DFT results

When the (112) surface of MnCo5Ge2 (P4/mmm) is calculated with DFT-r2SCAN, the specific surface energy is 1.87 J/m2.

When CaNi2O3(O2) (Pmmn) is calculated with r2SCAN+U, the max. atomic moment is 0.97 μ_B, the μ_0M is 0.00 T and the ferromagnetic stabilization energy relative to the lowest competing magnetic order is -9 meV per magnetic atom.

When Sc4GaGe3O4 (P3m1, No. 156) is calculated with DFT-r2SCAN, the computed VBM–CBM gap is 0.00 eV.

When aluminium monotelluride (AlTe) (P63/mmc, No. 194) (temperature: 300, bands: hse06, carriers: electrons, doping: 19) is calculated with perturbation theory (r2SCAN), the AMSET input high-frequency relative permittivity is 7.1.